Computed values

reaction Ni(Me-amd)2* + H* → Ni(Me-amd)* + HMe-amd* on Ni/Si-terminated NiSi(111) precovered with 2.6 H per nm², 1.54 nm² cell, HMe-amd: N,N'-dimethylacetamidine, Me-amd: N,N'-dimethylacetamidinate by rev-vdW-DF2 => breaking Ni-N bond distance at the TS 2.11 Å, transition-state N–H distance for the bond being formed 1.32 Å, abs(ν<sub>imag</sub>) at the TS, rigid slab 1149 cm^-1, net atomic Bader charges summed over the adsorbate in the transition state -1.15 e, zero-point energy correction to the forward activation energy -0.08 eV